When the reaction [C4H10N]* + MoO2Cl2 → Cl* + [C4H10N]MoO2Cl at a full inhibitor layer of butylamine (bound by BuNH2 + OH* → C4H10N* + H2O; 3.6 per nm²) on amorphous Al2O3 surface bearing 7.2 OH groups per nm² (1.11 nm² periodic slab, gas held at 10 Pa) is calculated with transition-state theory on rev-vdW-DF2//r2SCAN+rVV10 (remark: not checked against measurements; from a constrained structure, not a true saddle; one patch of a glass that a learned potential made; the separated products may be too high; the slab has a lower form; with estimated vibrations), the log10 of the net rate per site in s⁻¹, ignoring competing reactions (250 °C) is -8.0, the log10 of the net rate per site in s⁻¹, ignoring competing reactions (400 °C) is -6.4 and the log10 of the net rate per site in s⁻¹, ignoring competing reactions (550 °C) is -5.3.
We ran r²SCAN on Y replacing Al at the I1 fault, (0001) plane, in AlN (aluminum nitride) in #186 (charge state 0) (remark: not checked against measurements) and found that its segregation energy (on the site nearest the fault plane, negative if bound) is -0.089 eV and its change in the fault energy per 1% of sites (estimated for a dilute random solution) is 5.1 mJ/m².
We ran r2SCAN+rVV10 on the etch step *PtCl2 + *Cl → PtCl3(g) (the Pt is an adatom, and takes Cl from the terrace) on Pt(111) with 0.9 Cl/nm² on the terrace (surface unit cell of 1.07 nm²) (remark: its electronic state is in doubt) and found that its zero-point correction to the activation barrier is -0.01 eV.
We ran HSE06+D3(BJ)//r2SCAN+rVV10 on Mo_2 on ML 1T-SnS2 (adsorption only, no surface reaction) (remark: the same calculation in r2SCAN+rVV10 missed its lab check; rests on an intact structure that is metastable against reacting with the surface; the flat form isn't level) and found that its energy of the heaped or upright form less the flat-lying form is 0.45 eV.
We ran a collision-limit estimate on PBE0-D3(BJ) on the gas-phase reaction CrCl3 → CrCl2 + Cl (remark: not checked against measurements) and found that its log10 of an upper bound on the high-pressure rate constant in s⁻¹ (200 °C) is -15.1, its log10 of an upper bound on the high-pressure rate constant in s⁻¹ (300 °C) is -9.5 and its log10 of an upper bound on the high-pressure rate constant in s⁻¹ (400 °C) is -5.6.
We ran vdW-DF2 on NH3 adsorbed on a bare RuO2(110) slab (non-dissociative adsorption, θ = 0.85 nm⁻²) and found that its shortest bond from adsorbate N to surface Ru is 2.21 Å.
When interstitial F at the coincidence interface of Si-terminated CoSi2(111) with Ti(0001) (one solute atom per 0.86 nm², matched at 7:12 surface cells, rotated by 10.9°, Ti strained by -2.2% and -2.2%) is calculated with r²SCAN (remark: this method missed its lab check; an idealized interface, with no sites tried inside the Ti; the partner has distorted; the fracture surfaces are metastable; the host has moments that may be an artifact; the interface was relaxed in a higher electronic state; the conductor would break within itself first), the Rice-Wang change in the work of separation per solute atom (negative if embrittling) (solute on the Ti fracture surface) is -1.61 eV and the change in the work of separation per area (solute on the Ti fracture surface) is -0.30 J/m².
When the band of the Si-C stretch of CH3 bonded to Si (mixed with the wag of SiH2 bonded to C and Ge; one mode per cell) at the reacting site after the step SiH3CH3(g) → SiH2CH3* + H* (at two bonded surface atoms (bare Ge and bare Ge)) on Ge(110) covered with hydrogen except at the reacting site (1.4 nm² supercell) is calculated with r2SCAN+rVV10 (remark: not checked against measurements; this method's intensities are noisy on Si and Ge, and weak ones by twofold or more; the product may have lower forms), the infrared intensity (per cell, field normal to the surface) is 25 km/mol.
We ran PBE0-D3(BJ) on gaseous Ru(PhEt)(dmbd) (PhEt: ethylbenzene, dmbd: 2,3-dimethylbutadiene) and found that its shortest Ru-C distance (centre to ligand) is 2.128 Å, its longest Ru-C distance (centre to ligand) is 2.216 Å, its intrinsic atomic orbital charge on the central Ru is 0.60 e and its Bader charge on the central Ru is 0.64 e.
We ran r2SCAN+rVV10 on bis(ethylcyclopentadienyl)ruthenium adsorbed on a full inhibitor layer of ethanol (bound by EtOH → C2H5O* + ½ H2; 5.7 per nm²) on bare Ru(0001) (1.57 nm² cell) and found that its shortest distance from the molecule's Ru to an inhibitor's H is 2.95 Å, its height of the precursor's Ru above the undisturbed layer's top heavy atom is 3.2 Å and its net Bader charge of the adsorbed molecule is 0.02 e.
When an O atom (bonded to 1 In, 1 Ga and 1 Zn; 3.42 Å from the defect) at interstitial H (charge -1; as a hydroxyl; nearest metals Ga at 2.3 Å, Zn at 2.5 Å, Zn at 2.6 Å, In at 3.0 Å and Zn at 3.1 Å) in amorphous InGaZnO4 generated with a cooling rate of 3 K/ps is calculated with r²SCAN (remark: such values missed their lab check; a learned potential made the glass; it may ionize in a larger cell; metals trap two of the electrons, and in HSE06 such forms are almost never as stable as charge +1), the quadrupole coupling C_Q of ¹⁷O is 4.54 MHz and the field-gradient asymmetry η is 0.67.
When the formation of the GeHI⁺/H⁻ ion pair in electron collisions with free GeH2I molecules is calculated with r2SCAN-D4//ωB97X-D3(BJ) (remark: not checked against measurements), the thermochemical threshold energy at 0 K is 10.17 eV.